Computed values

Crystal  Space group  Case  Method  Remark  Result
C$_{3}$H$_{5}$N$_{3}$O$_{8}$  Cmc2$_{1}$  -  HSE06+D3(BJ)  doubtful  hole mass (harmonic mean over directions) 4.602 m_e
HfCu$_{2}$Tl$_{2}$Se$_{4}$  C2/m  -  DFT (PBEsol)  -  volume 22.4 Å³/atom
BaVS3  Pm-3m  at 6 GPa  rev-vdW-DF2  doubtful  largest spin moment on one atom 0.222 μB
CdSbO2F  P21/m  -2% uniaxial strain along [010]  HSE06+D3  -  longest distance from O to its first shell of neighbours 2.105 Å; mean transverse strain 1.239 %
ordered GaTe$_{0.5}$S$_{0.5}$  P3m1  17% unlike-species pairs, P3m1 ordering  r2SCAN+D3(BJ)  -  energy relative to the P63mc order -0.048 meV/atom
Pd$_{2}$RhFe  P4/mmm  -  DFT (PBEsol)  -  calculated band gap 0.00 eV
Ti3Mo5  Cmmm  -  r2SCAN meta-GGA  -  density of states within about 0.2 eV of the Fermi level 1.312 states/eV per atom
Sn$_{4}$AgAuPd$_{2}$  P$\bar{3}$m1  -  OFR2  -  density of states within about 0.2 eV of the Fermi level 0.372 states/eV per atom